DFT results

crystal  space group  theory  result
Cs3NaV2Cl9  C2/m  r2SCAN+U+rVV10  largest spin moment within a sphere 2.12 μB
CrRh3As4  Pm  DFT (r2SCAN)  largest spin moment within a sphere 2.52 μB
CoRu3Ga4  P4/mmm  DFT (r2SCAN)  largest spin moment within a sphere 0.89 μB
BaYCuCoO5  P4mm  r2SCAN+U  largest spin moment within a sphere 2.72 μB
Ta2Fe3Ge  P63/mmc  DFT (r2SCAN)  largest spin moment within a sphere 2.28 μB; best other order less best altermagnet -239 meV per magnetic atom
Eu2Rh3Ga9  Cmcm  DFT (r2SCAN)  largest spin moment within a sphere 6.71 μB; best other order less best altermagnet 0.0 meV per magnetic atom
MgMnB14  Imma  DFT (r2SCAN)  largest spin moment within a sphere 3.51 μB; mean spin splitting in the top 1 eV of filled states 0.171 eV; mean spin splitting in the bottom 1 eV of empty states 0.23 eV; best other order less best altermagnet 4.7 meV per magnetic atom
MgCdPu2O8  Cmmm  r2SCAN+U  largest spin moment within a sphere 1.98 μB